| crystal | symmetry | case | functional | remark | result |
|---|---|---|---|---|---|
| orthorhombic iodine(I) bromide | Cmcm | - | optB88-vdW | doubtful: it relaxed to a cell whose proportions differ from the given one's by over 8% | lowest zone-centre optic mode frequency (negative when imaginary) 30.03 1/cm |
| CdInSbS | R3m | - | PET-OMAD-S (machine-learned potential) | - | lowest zone-centre optic mode frequency (negative when imaginary) 39.38 1/cm |
| stannite Cu2HgGeS4 | I-42m | -2.25% uniaxial strain along [110] | MACE-MPA-0 (machine-learned potential) | - | lowest zone-centre optic mode frequency (negative when imaginary) 40.42 1/cm |
| tetragonal ScNaTe₂ | P-42₁m | with the lattice vectors of ScAgTe₂ | AM05 | - | lowest zone-centre optic mode frequency (negative when imaginary) -74.07 1/cm |
| hexagonal WNb₅C₆ | P-6m2 | - | DFT-PBEsol | - | lowest zone-centre optic mode frequency (negative when imaginary) 48.02 1/cm; phonon-limited basal-plane resistivity at 300 K 44.67 micro-ohm cm; e-ph resistivity at 300 K (I ∥ c) 161.2 micro-ohm cm; electron-phonon coupling strength λ 1.169; electron mean free path λ (300 K) 1.727 nm |
| tetragonal TiPd₃ | I4/mmm | - | hybrid DFT (HSE06) | - | lowest zone-centre optic mode frequency (negative when imaginary) 135.3 1/cm |
| CdAu2Sn | Fm-3m | - | vdW-DF-cx | - | lowest zone-centre optic mode frequency (negative when imaginary) 72.21 1/cm |
| tetragonal PdPt₃Zn₄ | P4/mmm | - | DFT-PBEsol | - | lowest zone-centre optic mode frequency (negative when imaginary) 54.03 1/cm |
| tetragonal RbCsMgBrCl₃ | I4mm | biaxial ε∥ = +2%, (001) plane | hybrid DFT (HSE06) | - | lowest zone-centre optic mode frequency (negative when imaginary) 44.52 1/cm |
| trigonal Rh₃NiGa₂ | P-3m1 | - | hybrid DFT (HSE06) | - | lowest zone-centre optic mode frequency (negative when imaginary) 149.8 1/cm |
| tetragonal YScCd | I4mm | - | SevenNet-l3i5 (machine-learned potential) | - | lowest zone-centre optic mode frequency (negative when imaginary) 74.13 1/cm |
| trigonal Ta₂CN | P3m1 | - | DFT (r2SCAN) | - | lowest zone-centre optic mode frequency (negative when imaginary) 91.28 1/cm |